DFT results

low-density a-InGaZnO4 (ρ = 5.24 g/cm³), Ga atom (bonded to 4 O at 1.79 to 1.86 Å), pristine, quenched model 6; r2SCAN meta-GGA (remark: such values missed their lab check; a learned potential made the glass); ⁷¹Ga quadrupolar coupling constant C_Q 13.4 MHz; EFG tensor asymmetry 0.62
non-crystalline In-Ga oxide of metal composition In:Ga = 3:1, Ga atom (bonded to 5 O at 1.90 to 1.98 Å), pristine, quenched model 2; LAK on r2SCAN geometries (remark: such values missed their lab check; a learned potential made the glass); ⁷¹Ga quadrupolar coupling constant C_Q 12.5 MHz
amorphous In-Ga-Zn oxide (In:Ga:Zn = 1:1:2), Ga atom (bonded to 5 O; 3.63 Å from the defect) at interstitial H (charge -1; as a hydroxyl; nearest metals Zn at 2.5 Å, In at 2.6 Å, Zn at 2.6 Å, Zn at 2.9 Å and Zn at 3.0 Å); r2SCAN meta-GGA (remark: such values missed their lab check; a learned potential made the glass; it may ionize in a larger cell; metals trap two of the electrons, and in HSE06 such forms are almost never as stable as charge +1; includes a lasting rearrangement of the glass); ⁷¹Ga quadrupolar coupling constant C_Q 17.1 MHz; EFG tensor asymmetry 0.81
Ga2O3 (amorphous), Ga atom (bonded to 4 O; 3.66 Å from the defect) at an O vacancy (charge 0; the missing O was bonded to 3 Ga; nearest metals Ga at 1.4 Å, Ga at 1.6 Å, Ga at 2.1 Å, Ga at 3.0 Å and Ga at 3.4 Å); LAK on r2SCAN geometries (remark: such values missed their lab check; a learned potential made the glass); ⁷¹Ga quadrupolar coupling constant C_Q -11.6 MHz
amorphous indium gallium zinc oxide with an atomic ratio of In:Ga:Zn = 1:3:2, Ga atom (bonded to 5 O; to 4 O without the defect; 3.90 Å from the defect) at an O vacancy holding one H (charge +1; as H on metal; the missing O was bonded to 3 Ga; nearest metals Ga at 1.7 Å, Ga at 2.0 Å, Ga at 2.2 Å, Ga at 3.5 Å and Ga at 3.5 Å); LAK on r2SCAN geometries (remark: such values missed their lab check; a learned potential made the glass; the sign means little, as η is near 1); ⁷¹Ga quadrupolar coupling constant C_Q 25.0 MHz
non-crystalline Ga-Zn oxide of metal composition Ga:Zn = 1:1, Ga atom (with a share of the trapped electrons; neighbours O at 1.88, 1.90 and 1.94 Å; nearest metal Ga at 2.41 Å; 4.46 Å from the defect) at interstitial H (charge -1; as a hydroxyl; nearest metals Ga at 2.4 Å, Ga at 2.5 Å, Zn at 2.5 Å, Ga at 2.7 Å and Ga at 2.9 Å); HSE06 on r2SCAN geometries (remark: such values missed their lab check; a learned potential made the glass; metals trap two of the electrons, and in HSE06 such forms are almost never as stable as charge +1; includes a lasting rearrangement of the glass); ⁷¹Ga quadrupolar coupling constant C_Q -21.4 MHz; EFG tensor asymmetry 0.45
amorphous In-Ga-Zn oxide (In:Ga:Zn = 2:1:1), Ga atom (bonded to 5 O; 3.81 Å from the defect) at interstitial H (charge +1; as a hydroxyl; nearest metals In at 2.6 Å, In at 2.7 Å, In at 2.7 Å, Zn at 2.8 Å and Ga at 3.2 Å); r2SCAN meta-GGA (remark: such values missed their lab check; a learned potential made the glass); ⁷¹Ga quadrupolar coupling constant C_Q 6.8 MHz; EFG tensor asymmetry 0.53
non-crystalline Ga-Zn oxide of metal composition Ga:Zn = 2:1, Ga atom (bonded to 4 O; 3.78 Å from the defect) at an O vacancy holding two H (charge 0; as two H on metals; the missing O was bonded to 3 Ga; nearest metals Ga at 1.9 Å, Ga at 2.0 Å, Ga at 2.4 Å, Ga at 3.3 Å and Ga at 3.4 Å); HSE06 on r2SCAN geometries (remark: such values missed their lab check; a learned potential made the glass); ⁷¹Ga quadrupolar coupling constant C_Q 29.3 MHz
amorphous In-Ga oxide (In:Ga = 1:5), Ga atom (bonded to 4 O; 3.11 Å from the defect) at interstitial H (charge -1; as H on metal; nearest metals Ga at 1.6 Å, Ga at 2.6 Å, Ga at 3.1 Å, Ga at 3.2 Å and Ga at 3.3 Å); r2SCAN meta-GGA (remark: such values missed their lab check; a learned potential made the glass; usually not the lowest form at this charge); ⁷¹Ga quadrupolar coupling constant C_Q -10.1 MHz; EFG tensor asymmetry 0.27
amorphous indium gallium zinc oxide with an atomic ratio of In:Ga:Zn = 3:2:1, Ga atom (bonded to 4 O; 3.36 Å from the defect) at an O vacancy holding one H (charge +1; as H on metal; the missing O was bonded to 2 In and 2 Ga; nearest metals In at 2.0 Å, Ga at 2.3 Å, In at 2.3 Å, Ga at 2.4 Å and In at 2.9 Å); LAK on r2SCAN geometries (remark: such values missed their lab check; a learned potential made the glass); ⁷¹Ga quadrupolar coupling constant C_Q 24.5 MHz
amorphous In-Ga-Zn oxide (In:Ga:Zn = 1:2:1), Ga atom (bonded to 5 O; 3.74 Å from the defect) at an O vacancy holding one H (charge +1; as H on metal; the missing O was bonded to 1 In, 2 Ga and 1 Zn; nearest metals Ga at 1.8 Å, In at 2.0 Å, Ga at 2.5 Å, Zn at 2.6 Å and Ga at 3.7 Å); LAK on r2SCAN geometries (remark: such values missed their lab check; a learned potential made the glass); ⁷¹Ga quadrupolar coupling constant C_Q -13.7 MHz
amorphous In-Ga-Zn oxide (In:Ga:Zn = 1:4:1), Ga atom (neighbours O at 1.84, 1.90, 1.94, 1.96 and 2.03 Å; nearest metal Ga at 2.92 Å; 2.51 Å from the defect) at interstitial H (charge +1; as a hydroxyl; nearest metals Ga at 2.5 Å, Ga at 2.5 Å, Ga at 2.7 Å, Ga at 2.7 Å and Ga at 2.8 Å); HSE06 on r2SCAN geometries (remark: such values missed their lab check; a learned potential made the glass); ⁷¹Ga quadrupolar coupling constant C_Q 16.9 MHz; EFG tensor asymmetry 0.09
amorphous In-Ga oxide (In:Ga = 1:1), Ga atom (bonded to 4 O; 2.77 Å from the defect) at interstitial H (charge -1; as a hydroxyl; nearest metals In at 2.6 Å, In at 2.7 Å, Ga at 2.8 Å, In at 2.8 Å and In at 3.0 Å); LAK on r2SCAN geometries (remark: such values missed their lab check; a learned potential made the glass; the structure isn't a minimum in HSE06; metals trap two of the electrons, and in HSE06 such forms are almost never as stable as charge +1; includes a lasting rearrangement of the glass); ⁷¹Ga quadrupolar coupling constant C_Q 12.5 MHz
amorphous indium gallium zinc oxide with an atomic ratio of In:Ga:Zn = 3:1:2, Ga atom (bonded to 4 O; 3.78 Å from the defect) at interstitial H (charge +1; as a hydroxyl; nearest metals In at 2.6 Å, In at 2.7 Å, In at 2.7 Å, Zn at 2.9 Å and Ga at 3.0 Å); HSE06 on r2SCAN geometries (remark: such values missed their lab check; a learned potential made the glass; the structure isn't a minimum in HSE06); ⁷¹Ga quadrupolar coupling constant C_Q 22.0 MHz